Relaxed structures from a DFT study of an O vacancy near the interface of HfSiO4 on Si(001)

They can include metastable forms and reference structures, such as a clean host or a free molecule. Learned potentials proposed many of the starting structures, and made any amorphous part.

A reaction's end (H6Hf19O87Si123), relaxed in HSE06:
235
Lattice="10.8885 0 0 0 10.8885 0 -1.2979 0.0441 32.6726" pbc="T T T"
O 1.207 3.952 0.114
O 3.608 6.833 0.103
O 9.266 1.445 0.174
Si 4.833 5.783 0.442
Si 0.254 5.239 0.481
Si 5.626 10.259 0.459
Si 8.119 2.514 0.643
Si 10.363 0.358 0.717
Si 2.555 7.938 0.733
Si 7.437 8.677 0.656
Si 2.288 2.902 0.779
Si 6.489 1.256 1.777
Si 9.333 4.2 1.752
Si 6.458 6.889 1.808
Si 3.855 4.172 1.926
Si 3.846 9.545 1.869
Si 9.194 9.594 1.916
Si 1.052 1.429 2.073
Si 1.109 6.749 2.078
Si 7.899 5.514 3.107
Si 5.206 2.708 3.168
Si 10.569 8.197 3.246
Si 2.483 0.018 3.254
Si 7.86 0.055 3.302
Si 10.588 2.87 3.309
Si 5.133 8.172 3.295
Si 2.516 5.455 3.403
Si 6.575 4.113 4.516
Si 3.822 1.411 4.598
Si 9.232 1.454 4.622
Si 9.201 6.843 4.587
Si 1.093 9.55 4.592
Si 6.506 9.558 4.639
Si 1.09 4.129 4.703
Si 3.831 6.855 4.716
Si 10.626 0.064 5.934
Si 5.16 0.054 5.985
Si 2.457 2.74 6
Si 7.89 2.802 5.975
Si 5.231 5.459 5.958
Si 10.589 5.518 5.982
Si 2.437 8.227 6.009
Si 7.875 8.199 5.984
Si 6.534 1.429 7.326
Si 3.835 4.128 7.316
Si 1.066 6.869 7.343
Si 9.264 9.586 7.298
Si 1.086 1.388 7.355
Si 9.251 4.147 7.357
Si 6.541 6.832 7.365
Si 3.799 9.592 7.367
Si 2.442 0.052 8.739
Si 7.904 0.054 8.662
Si -0.272 2.772 8.704
Si 5.186 2.789 8.688
Si 2.461 5.502 8.658
Si 7.903 5.494 8.739
Si -0.278 8.243 8.686
Si 5.168 8.212 8.711
Si 3.838 1.438 10.047
Si 1.123 4.146 10.033
Si 6.557 9.59 10.048
Si 9.236 1.405 10.055
Si 6.52 4.137 10.091
Si 3.786 6.853 10.066
Si 9.265 6.893 10.059
Si 1.074 9.565 10.086
Si -0.296 0.044 11.419
Si 5.201 0.08 11.396
Si 7.859 2.737 11.434
Si 2.51 2.817 11.4
Si -0.232 5.531 11.369
Si 5.155 5.519 11.442
Si 7.903 8.237 11.436
Si 2.441 8.211 11.453
Si 1.146 1.412 12.669
Si 9.267 4.159 12.651
Si 3.855 9.608 12.74
Si 3.84 4.152 12.849
Si 1.084 6.844 12.83
Si 6.509 6.902 12.791
Si 9.235 9.597 12.834
Si 6.495 1.397 12.868
Si -0.216 2.8 13.918
Si 7.884 5.457 14.024
Si 2.502 0.09 14.064
Si 7.841 0.02 14.245
Si 2.478 5.515 14.21
Si -0.297 8.213 14.176
Si 5.194 8.334 14.186
Si 5.162 2.781 14.271
Si 9.328 1.499 15.281
Si 1.051 4.078 15.413
Si 9.099 6.871 15.43
Si 1.176 9.603 15.415
Si 6.631 4.146 15.544
Si 3.871 6.924 15.535
Si 3.718 1.419 15.614
Si 6.508 9.607 15.788
Si -0.13 0.232 16.588
Si -0.512 5.324 16.578
Si 5.657 5.952 16.676
Si 8.35 3.001 16.78
Si 2.748 8.545 16.837
Si 1.993 2.482 16.884
Si 7.338 7.613 16.876
Si 4.912 10.895 17.109
O 9.361 4.217 17.246
O 0.882 1.311 17.371
H 5.316 3.063 17.553
O 3.844 9.631 17.6
H 9.963 10.371 17.589
O 0.313 6.185 17.669
H 4.647 3.303 17.777
O 8.127 2.066 18.071
H 5.294 5.612 18.072
O 2.078 8.164 18.278
O 2.353 3.001 18.37
O 7.639 7.537 18.484
Hf 0.586 7.133 19.32
Si 4.759 0.898 19.422
O 3.107 0.582 19.559
O -0.353 0.407 19.811
O 9.904 8.521 19.756
Hf 8.805 1.695 19.924
Hf 3.189 9.352 19.876
Hf 1.506 2.047 19.951
O 9.808 5.848 19.998
O 5.06 2.339 20.113
O -0.135 3.21 20.136
O 4.14 7.664 20.08
O 7.458 0.362 20.233
O 4.324 4.971 20.218
O 1.943 6.197 20.321
Hf 8.237 7.259 20.344
O 1.25 9.172 20.321
O 8.315 3.609 20.429
O 5.176 10.46 20.366
Si -0.245 9.804 20.486
Si 9.708 4.35 20.706
Si 3.516 6.297 20.723
Si 4.253 3.521 20.941
O 2.713 3.087 21.063
O 7.583 8.963 21.238
Si 6.587 10.325 21.379
O 7.035 6.203 21.638
O 1.362 0.903 21.861
O 3.154 9.722 22.035
O -0.642 9.863 22.044
O 9.292 1.605 22.065
O 9.948 4.696 22.278
O 3.634 6.51 22.302
O 9.274 7.325 22.33
O 4.927 3.784 22.429
O 6.878 0.536 22.591
O 5.71 9.208 22.556
Si 2.636 0.25 22.692
O 3.797 1.302 22.93
Si 7.985 1.623 23.085
Si 9.641 5.999 23.201
Hf 7.325 7.981 23.165
Hf -0.214 0.353 23.288
O 7.331 3.072 23.34
Hf 6.542 5.001 23.289
Hf 4.113 8.149 23.305
O 5.73 6.94 23.873
O 8.232 5.853 24.028
O 2.068 7.951 24.001
O 1.811 10.852 24.07
Hf 4.552 2.65 24.163
O 0.024 6.153 24.161
O 8.87 0.946 24.313
O 7.825 9.099 24.646
Si 1.322 6.785 24.862
O -0.266 9.996 24.936
O 5.676 1.303 24.996
O 5.607 4.358 25.129
O 2.417 5.635 25.203
O 3.944 9.167 25.158
O 3.005 3.096 25.309
Hf 1.715 9.405 25.703
Hf 8.833 10.286 25.782
Si 2.52 4.362 26.195
O 0.94 7.652 26.172
Si 5.896 1.084 26.557
Si 4.495 9.258 26.684
O 7.42 0.641 26.909
O 9.804 1.151 26.946
O 1.071 4.244 26.93
O 5.019 10.731 27.042
O 5.625 8.166 27.07
Hf 5.702 4.408 27.178
O 1.176 10.623 27.177
O 5.633 2.483 27.286
O 3.588 4.588 27.427
O 8.963 9.153 27.403
O 3.134 9.098 27.523
O 7.614 4.709 27.72
Si 0.187 0.755 27.806
O 1.107 1.991 28.394
O 5.17 6.126 28.63
Si 5.775 7.637 28.619
Hf 8.389 1.077 28.664
Hf 0.586 4.079 28.77
O 9.555 3.196 28.861
Si 8.457 8.875 28.901
Si 8.634 4.585 28.967
O 7.358 7.674 28.994
O 3.508 0.82 29.072
O -0.933 5.591 29.058
O -0.605 0.28 29.173
O 7.833 10.252 29.463
Si 2.282 1.675 29.577
O 5.245 3.795 29.557
O 1.604 5.697 29.641
O 4.878 8.538 29.592
Hf 3.674 5.022 29.702
Hf 3.334 9.762 29.684
O 7.172 2.063 29.78
O -1.106 8.49 29.825
O 2.389 3.289 29.876
O 1.593 8.776 29.929
O 7.718 4.54 30.311
Si 6.551 3.387 30.427
Hf 0.163 7.001 30.401
O 1.548 0.664 30.618
Hf 0.168 10.092 30.747
O 3.955 5.385 31.593
O 3.845 10.256 31.582
O -0.945 6.093 31.74
O 6.138 3.189 31.968
H 6.574 8.321 31.964
O 0.409 8.417 32.062
O -1.04 10.784 32.078
H 1.684 2.248 32.35

A reaction's end (H6Hf19O87Si123), relaxed in HSE06:
235
Lattice="10.8885 0 0 0 10.8885 0 -1.2979 0.0441 32.6726" pbc="T T T"
O 1.214 3.922 0.086
O 3.606 6.803 0.115
O 9.254 1.405 0.16
Si 0.259 5.203 0.48
Si 4.834 5.758 0.464
Si 5.637 10.227 0.461
Si 8.115 2.476 0.646
Si 7.437 8.628 0.637
Si 10.355 0.325 0.711
Si 2.555 7.912 0.738
Si 2.287 2.866 0.759
Si 9.345 4.15 1.746
Si 6.5 1.206 1.779
Si 6.471 6.845 1.806
Si 3.86 4.121 1.913
Si 3.861 9.501 1.868
Si 9.2 9.539 1.891
Si 1.058 1.385 2.055
Si 1.12 6.701 2.075
Si 7.907 5.456 3.094
Si 5.209 2.651 3.154
Si 10.571 8.141 3.228
Si 2.486 10.855 3.235
Si 10.597 2.812 3.298
Si 5.143 8.115 3.284
Si 7.873 10.878 3.287
Si 2.525 5.395 3.39
Si 6.59 4.042 4.495
Si 3.834 1.343 4.579
Si 9.251 1.38 4.602
Si 9.216 6.774 4.568
Si 1.106 9.483 4.567
Si 6.526 9.484 4.618
Si 1.107 4.059 4.685
Si 3.851 6.783 4.698
Si 7.905 2.721 5.947
Si 5.246 5.378 5.935
Si 10.642 10.873 5.911
Si 2.471 2.663 5.977
Si 10.603 5.442 5.954
Si 7.888 8.12 5.96
Si 2.451 8.15 5.978
Si 5.175 10.859 5.95
Si 1.11 1.299 7.326
Si 6.556 1.327 7.284
Si 3.858 4.037 7.288
Si 9.276 4.056 7.321
Si 6.565 6.74 7.336
Si 1.089 6.781 7.307
Si 3.824 9.503 7.331
Si 9.286 9.495 7.267
Si 5.204 2.67 8.639
Si 2.479 5.407 8.621
Si -0.259 8.142 8.647
Si 7.928 10.846 8.625
Si -0.247 2.679 8.669
Si 7.928 5.392 8.701
Si 5.188 8.115 8.672
Si 2.468 10.844 8.7
Si 3.862 1.332 10.016
Si 9.272 1.299 10.014
Si 1.151 4.043 9.998
Si 6.557 3.994 10.02
Si 3.813 6.746 10.022
Si 9.3 6.777 10.02
Si 1.105 9.456 10.03
Si 6.587 9.481 10.001
Si -0.205 5.411 11.343
Si 5.18 5.352 11.341
Si 5.229 10.849 11.349
Si 7.898 2.624 11.391
Si 2.533 2.712 11.369
Si 2.455 8.098 11.401
Si 7.933 8.117 11.378
Si -0.248 10.825 11.363
Si 1.173 1.304 12.639
Si 9.306 4.029 12.634
Si 6.547 6.698 12.658
Si 3.87 9.485 12.678
Si 6.537 1.272 12.806
Si 3.879 4.041 12.807
Si 1.12 6.721 12.793
Si 9.292 9.476 12.755
Si -0.192 2.666 13.923
Si 7.916 5.335 13.987
Si 5.187 8.056 13.988
Si 2.552 10.886 14.021
Si -0.264 8.093 14.123
Si 7.897 10.766 14.147
Si 5.216 2.663 14.209
Si 2.518 5.397 14.182
Si 9.339 1.348 15.282
Si 1.22 9.489 15.335
Si 1.126 3.943 15.395
Si 9.162 6.727 15.397
Si 6.564 9.243 15.443
Si 6.665 4.016 15.503
Si 3.908 6.8 15.526
Si 3.82 1.304 15.574
Si -0.061 0.1 16.548
Si -0.423 5.22 16.561
Si 8.387 2.913 16.745
Si 5.681 5.786 16.671
Si 5.091 10.529 16.666
Si 7.38 7.446 16.827
Si 2.792 8.496 16.797
Si 2.078 2.366 16.889
O 9.43 4.111 17.193
O 0.989 1.164 17.265
O 3.908 9.603 17.506
H 10.096 10.244 17.603
H 6.028 0.091 17.707
O 0.325 6.133 17.677
O 8.136 2.06 18.079
H 5.303 5.41 18.058
O 2.069 8.233 18.238
H 5.1 1.568 18.414
O 2.284 2.974 18.376
O 7.637 7.567 18.445
Hf 0.548 7.238 19.247
O 3.068 0.787 19.728
O -0.369 0.561 19.825
Si 4.667 1.255 19.759
O 9.896 8.642 19.756
Hf 8.781 1.824 19.948
Hf 3.186 9.546 19.858
O 9.757 5.977 19.992
Hf 1.45 2.229 20.06
O 4.096 7.849 20.116
O -0.204 3.356 20.153
O 7.455 0.49 20.287
O 4.262 5.17 20.333
O 1.876 6.373 20.328
Hf 8.201 7.381 20.341
O 1.255 9.36 20.253
O 8.25 3.737 20.418
O 5.152 10.68 20.404
Si -0.253 9.942 20.469
O 4.996 2.578 20.597
Si 9.631 4.491 20.712
Si 3.435 6.505 20.761
O 2.567 3.368 21.168
Si 4.111 3.804 21.184
O 7.542 9.083 21.227
Si 6.568 10.46 21.404
O 7.016 6.326 21.666
O 1.321 1.077 21.929
O -0.634 9.995 22.033
O 9.256 1.748 22.11
O 3.124 9.896 22.055
O 9.864 4.83 22.286
O 3.51 6.72 22.336
O 9.24 7.465 22.337
O 6.856 0.641 22.637
O 5.681 9.342 22.554
Si 2.605 0.412 22.742
O 4.741 4.104 22.67
O 3.747 1.486 22.994
Si 7.942 1.749 23.121
Si 9.603 6.141 23.212
Hf 7.291 8.109 23.163
Hf -0.252 0.472 23.313
Hf 4.073 8.32 23.323
O 7.224 3.179 23.36
Hf 6.503 5.154 23.368
O 5.682 7.075 23.875
O 1.779 0.083 24.108
O 8.206 6.013 24.065
O 0.005 6.267 24.15
O 2.038 8.073 24.056
Hf 4.551 2.774 24.28
O 8.833 1.077 24.351
O 7.793 9.22 24.651
Si 1.284 6.891 24.892
O 5.646 1.351 25.044
O -0.301 10.108 24.953
O 5.624 4.476 25.229
O 3.927 9.293 25.181
O 2.366 5.734 25.256
O 2.987 3.198 25.394
Hf 1.687 9.5 25.725
Hf 8.801 10.395 25.801
O 0.88 7.756 26.197
Si 2.484 4.469 26.257
Si 5.867 1.145 26.607
Si 4.48 9.316 26.709
O 7.405 0.747 26.953
O 9.792 1.227 26.984
O 1.034 4.324 26.985
O 5.585 8.19 27.071
O 5.043 10.762 27.108
O 1.166 10.694 27.217
O 5.549 2.544 27.311
Hf 5.685 4.474 27.262
O 8.939 9.248 27.414
O 3.552 4.694 27.488
O 3.112 9.157 27.535
Si 0.172 0.821 27.842
O 7.607 4.728 27.778
O 1.101 2.049 28.427
Si 5.765 7.693 28.628
Hf 8.382 1.127 28.709
O 5.174 6.18 28.683
Hf 0.569 4.116 28.824
O 9.542 3.223 28.936
Si 8.45 8.933 28.911
Si 8.618 4.609 29.028
O 7.352 7.73 28.983
O 3.52 0.882 29.083
O -0.955 5.621 29.097
O -0.61 0.329 29.205
O 7.828 10.297 29.503
Si 2.288 1.721 29.595
O 5.228 3.844 29.581
O 4.877 8.609 29.592
Hf 3.653 5.072 29.731
O 1.586 5.734 29.687
Hf 3.323 9.818 29.69
O 7.135 2.105 29.792
O -1.11 8.524 29.822
O 2.383 3.331 29.916
O 1.597 8.8 29.94
O 7.696 4.568 30.369
Hf 0.138 7.024 30.425
Si 6.521 3.419 30.461
O 1.567 0.672 30.61
Hf 0.179 10.105 30.742
O 3.972 5.384 31.618
O 3.843 10.273 31.59
O -0.959 6.088 31.756
H 6.566 8.267 31.944
O 6.11 3.178 31.994
O 0.41 8.411 32.071
O -1.037 10.768 32.075
H 1.684 2.21 32.334
